DFT results

crystal & space group & theory & calculated Eg^dir [eV] \\
\hline
Tl2PdSe2 & Pbam & HSE06 & 0.85 \\